DFT results

Formula  Case  Theory  Remark  Result
conversion of adsorbed TaF5 and adsorbed AlCl2 into adsorbed TaF4 and adsorbed AlCl2F on Al-terminated Al3Ta(110)  -  harmonic transition-state theory on optB88-vdW//rev-vdW-DF2  the same calculation in rev-vdW-DF2 missed its lab check on barriers  log10 of the forward rate constant in site⁻¹ s⁻¹ at 200 °C and unit coverages 12.0; log10 of the forward rate constant in site⁻¹ s⁻¹ at 300 °C and unit coverages 12.1; log10 of the forward rate constant in site⁻¹ s⁻¹ at 400 °C and unit coverages 12.2; log10 of the site-normalized backward rate constant in s⁻¹ at unit coverages, 300 °C 4.4
N2H4* → 2 NH2* on O-precovered Ru(0001) (11.8 O/nm²)  slab cell with a surface area of 1.02 nm²  harmonic transition-state theory on optB88-vdW//rev-vdW-DF2  the same calculation in rev-vdW-DF2 missed its lab check on clean surfaces' barriers; the layer rearranges into a higher form than its reference, and a lower one may exist  lg(k_fwd/s⁻¹) at 200 °C 3.5; lg(k_fwd/s⁻¹) at 300 °C 5.1; lg(k_fwd/s⁻¹) at 400 °C 6.2; log10 of the site-normalized backward rate constant in s⁻¹ at unit coverages, 300 °C -1.2
the reaction Al(CH3)3Cl* → Al(CH3)2Cl* + CH3* on Rh(211)  -  harmonic transition-state theory on optB88-vdW//rev-vdW-DF2  the same calculation in rev-vdW-DF2 missed its lab check on barriers; a pose with a barely broken bond is lower  lg(k_fwd/s⁻¹) at 200 °C 12.6; lg(k_fwd/s⁻¹) at 300 °C 12.7; lg(k_fwd/s⁻¹) at 400 °C 12.8
MoO2Cl2* + H* → MoO2Cl* + HCl* on Mo(110) (10.7 H/nm² precoverage)  slab cell with a surface area of 1.12 nm²  harmonic transition-state theory on optB88-vdW//rev-vdW-DF2  the same calculation in rev-vdW-DF2 missed its lab check on clean surfaces' barriers; the layer rearranges into a higher form than its reference, and a lower one may exist; it may split as it lands; only an estimate, as no saddle converged; may be too fast, as any rise to the separated fragments isn't counted  log10 of the forward rate constant in site⁻¹ s⁻¹ at 200 °C and unit coverages -7.3; log10 of the forward rate constant in site⁻¹ s⁻¹ at 300 °C and unit coverages -3.2; log10 of the forward rate constant in site⁻¹ s⁻¹ at 400 °C and unit coverages -0.3